DFT results

CW2 in #162, Au_C, lowest-energy inequivalent site / r²SCAN / Bader charge on Au -0.71 e / Au site moment, m(Au) 0 μB / defect relaxation volume 14.3 Å^3 / shortest Au-W interatomic distance 2.47 Å / shortest Au-C interatomic distance 2.80 Å
CW in #187, vacancy-mediated Au diffusion, substitutional on the C site, paired with V_C / r²SCAN / QTAIM (Bader) net atomic charge of Au at the saddle point -0.66 e / magnetic moment of Au at the transition state 0 μB / saddle-point relaxation volume 17.8 Å^3 / d_min(Au-C) at the TS 2.09 Å / d_min(Au-W) at the TS 2.30 Å
Re in P63/mmc, Au migration by the vacancy mechanism, on Re's site, paired with a vacancy of Re / r²SCAN / Q_Bader(Au), lowest-energy state -0.77 e / magnetic moment of Au in the lowest-energy state 0 μB / relaxation volume Ω_rel of the lowest-energy state -3.4 Å^3 / shortest Au-Re distance in the lowest-energy state 2.74 Å
RuSi in #221, vacancy-mediated Au diffusion, substitutional on the Ru site, paired with V_Ru / r²SCAN / Q_Bader(Au), lowest-energy state -0.94 e / magnetic moment of Au in the lowest-energy state 0 μB / relaxation volume Ω_rel of the lowest-energy state 2.3 Å^3 / shortest Au-Si distance in the lowest-energy state 2.61 Å / shortest Au-Ru distance in the lowest-energy state 2.89 Å
Au atom dissolved interstitially in amorphous Pd80Si20, initial guess: largest voids, structure relaxed, mean across sites / r²SCAN (remark: a learned potential made the glass) / q_Bader(Au) at the energy minimum -0.30 e / V_Bader(Au) at the energy minimum 17.7 Å^3 / magnetic moment of Au at its equilibrium site 0 μB / nearest-neighbor distance of Au in the relaxed structure 2.56 Å
N6Ta5 in #193, Au interstitial migration / r²SCAN / Q_Bader(Au), lowest-energy state 0.27 e / magnetic moment of Au in the lowest-energy state 0 μB / relaxation volume Ω_rel of the lowest-energy state 17.8 Å^3 / shortest Au-N distance in the lowest-energy state 1.93 Å
AlCTi2 in #194, vacancy-mediated Au diffusion, substitutional on the Al site, paired with V_Al / r²SCAN / QTAIM (Bader) net atomic charge of Au at the saddle point -1.85 e / magnetic moment of Au at the transition state 0 μB / saddle-point relaxation volume 1.9 Å^3 / d_min(Au-Ti) at the TS 2.83 Å / d_min(Au-Al) at the TS 2.83 Å
Au atom dissolved interstitially in amorphous La2O3, charge state +1, averaged over cells / r²SCAN (remark: a learned potential made the glass) / Bader charge on the gold (Au) atom before migration 0.23 e / net magnetic moment (spin) before the hop 0.0 μB / first-neighbor distance of Au at the starting point of the migration path 1.99 Å / elastic strain energy of the glass network at the start of migration 0.29 eV
NNb2 in #162, vacancy-mediated Au diffusion, substitutional on the Nb site, paired with V_Nb / r²SCAN / Q_Bader(Au), lowest-energy state -0.64 e / magnetic moment of Au in the lowest-energy state 0 μB / relaxation volume Ω_rel of the lowest-energy state -1.7 Å^3 / shortest Au-N distance in the lowest-energy state 2.40 Å / shortest Au-Nb distance in the lowest-energy state 2.75 Å